DFT results

gas-phase reaction GaCp3 + H2O → GaCp2(OH) + CpH by CCSD(T)//PBE0-D3(BJ) (remark: not checked against measurements; the barrier from the reactants' complex may be much higher) → ΔH‡ (298 K), one step, relative to separated reactants 14.0 kJ mol⁻¹
amorphous InGaZnO4 with 6.9 OH/nm², reaction O-Sn(NMe2)3* + H2O → O-Sn(NMe2)2(OH)* + HNMe2 (co-reactant's ligand exchange; following O-H* + Sn(NMe2)4 → O-Sn(NMe2)3* + HNMe2; the grafted Sn is bonded to two O of the surface), 1.16 nm² slab cell by r²SCAN+rVV10 (remark: one patch of a glass that a learned potential made) → ZPE(adsorbed state before reaction) − ZPE(separated reactants) 0.12 eV, zero-point vibrational energy (ZPVE) correction to the reaction energy between separated reactants and separated products 0.07 eV
the gas-phase dissociation BEt2Cl⁻ → BEt2⁻ + Cl by ωB97M-V//ωB97X-D3(BJ) (remark: not checked against measurements; the ion is at best metastable) → fragmentation energy at 0 K 4.74 eV
gas-phase reaction Sc(acac)3 → Sc(CH3C(O)CHC(CH2)O)(acac) + Hacac, Hacac: acetylacetone (enol), acac: acetylacetonate by r²SCAN-D4//ωB97M-V (remark: the same calculation in ωB97M-V missed its lab check on main-group barriers; the saddle lies below the separated products) → ΔH‡ at 298 K for one step 167.2 kJ mol⁻¹
Mo_3 cluster on the clean α-MoO3(010) surface, best structure from the search, no reaction with the substrate by rev-vdW-DF2 (remark: the same calculation in r2SCAN+rVV10 missed its lab check; an atom lies within the surface) → binding energy of one atom to the rest of the adsorbed cluster, relative to an isolated adatom (positive if bound) -0.09 eV
amorphous Al2O3 with 7.2 OH/nm², inhibitor layer of methoxytrimethylsilane (bound by SiMe3(OMe) + H* → SiC3H9* + CH4O), lateral cell area: 1.11 nm² by rev-vdW-DF2//r²SCAN+rVV10 (remark: r2SCAN+rVV10 missed its lab check on layers' densities and losses; one patch of a glass that a learned potential made; sensitive to the site; the slab has a lower form; this layer may not form) → saturation density of molecules, until sites are exhausted or further molecules bind over 0.5 eV more weakly than the first 2.7 molecules per nm²
substrate-free HfO2 film with a thickness of 8 cation layers, cut parallel to the (101) plane of the polar Pca21 crystal, polar axis along c, 1 H2O adsorbed on each surface per 36 Å² cell by one-shot HSE06 on r²SCAN+rVV10 orbitals and geometries (remark: the same calculation in r2SCAN+rVV10 missed its lab check; includes the effect of the field from its faces' net charge; it may have no barrier to the lower form; only metastable) → [E(slab + n H2O) − E(bare slab) − n E(H2O)]/n -2.345 eV
non-crystalline In–Ga–Zn oxide with [In]:[Ga]:[Zn] = 3:1:1, In atom (with a share of the trapped electrons; neighbours O at 2.12, 2.16, 2.18 and 2.57 Å; nearest metal Zn at 2.93 Å; 1.77 Å from the defect) at an O vacancy (charge 0; the missing O was bonded to 2 In and 2 Zn; nearest metals In at 1.8 Å, Zn at 2.0 Å, Zn at 2.1 Å, In at 2.4 Å and Zn at 3.2 Å) by r²SCAN ΔSCF (remark: not checked against measurements; a learned potential made the glass) → In 3d BE shift vs. mean In BE of the defect-free film -0.53 eV
ZrCuGa in P6_3/mmc, r²SCAN geometry by r²SCAN with spin–orbit coupling + Boltzmann transport with a constant relaxation time (remark: the same calculation in r2SCAN missed its lab check on Hall coefficients for a constant mean free path; the lattice has imaginary phonons at 295 K in one or more functionals) → ordinary Hall coefficient for B ∥ a and ωcτ ≪ 1 at 295 K (RH < 0 for electrons) 0.269 ×10⁻¹⁰ m³/C, low-field ordinary Hall coeff. (295 K, B ∥ c, n-type negative) 5.86 ×10⁻¹⁰ m³/C, ordinary Hall coefficient R0 in the weak-field limit at 295 K, averaged over directions (negative for electron-like carriers) 2.13 ×10⁻¹⁰ m³/C
O interstitial in 10:1:1 (In:Ga:Zn) amorphous In-Ga-Zn oxide, at a site where it rests at charge 0 as a peroxide ion, with O bonded to Ga at 1.86 Å, In at 2.40 Å, and O bonded to Zn at 2.19 Å, In at 2.20 Å, In at 2.22 Å by r2SCAN (remark: a learned potential made the glass; not checked against measurements, and a related check on crystals missed; a single hole may be bound too weakly; one site in one model) → acceptor level (0/-) below Ec 1.12 eV, double acceptor level (-/2-) below Ec 0.47 eV, acceptor level (0/-) above Ev 0.10 eV, double acceptor level (-/2-) above Ev 0.74 eV
the reaction Mo(CO)2(NO)* → Mo(CO)(NO)* + CO* on Mo(321) by r²SCAN+rVV10//rev-vdW-DF2 (remark: the same calculation in rev-vdW-DF2 missed its lab check; the saddle has no imaginary mode on a rigid slab) → activation energy from the adsorbed reactant 0.55 eV
interstitial C near the interfaces of SiO2 on 4H-SiC(0001) and (000-1), 4.5 Å into the amorphous SiO2 from interface 2, the C face, (000-1), of 4H-SiC against SiO2, bonded to 1 O + 1 Si at charge +2, bonded to 1 O + 2 Si at charge -2, Fermi level at the VBM of 4H-SiC, against graphite by HSE06 (remark: one site in one model; includes a wider rearrangement of the stack; probably a metastable form; not converged with the cell's size; not checked against measurements) → defect formation energy in charge state +2 3.93 eV
first transition state in the aqueous cleavage of the Si-Si bond of SiH-Si under the dimer of a nine-atom cage cut from Si(100) and capped with H (a cluster model of silicon) by OH⁻, 3 further explicit waters, etchant at 1 mol/L, associative path; at this point: Si-O forms by B3LYP-D4/C-PCM → interatomic distance r(Si-Si) for the bond to the departing group 2.344 Å, magnitude of the imaginary frequency ν‡ 121 cm^-1, interatomic distance r(Si-O) for the developing bond 2.364 Å, angle of the bond being formed to the leaving-group bond 82 °
diamond cubic silicon, substitutional Mn atom (Mn(Si)), M_tot = 4 μ_B at q = -1, M_tot = 5 μ_B at q = -2 by r2SCAN (remark: one charge would lose its carrier to a band; this method missed its lab check) → double acceptor level (-/2-) above Ev 0.90 eV, double acceptor level (-/2-) below Ec -0.13 eV
gas-phase PF3⁺ formation via e⁻ + Ru(CO)(PF3) → Ru(CO) + PF3⁺ + 2e⁻ by PBE0-D3(BJ)//ωB97X-D3(BJ) (remark: not checked against measurements; a ground state's spin is unsure) → thermodynamic threshold energy at 0 K 12.86 eV
Sc/Ta co-doped tetragonal Hf0.5Zr0.5O2 (P42/nmc) with 3.12% Sc and 3.12% Ta on the cation sites, relaxed lattice parameters and positions (zero stress), one Hf15Zr15ScTaO64 SQS, no configurational averaging by LDA (remark: the same calculation in r2SCAN+rVV10 missed its lab check) → total energy difference with respect to the polar Pca2_1 polymorph 41.1 meV per formula unit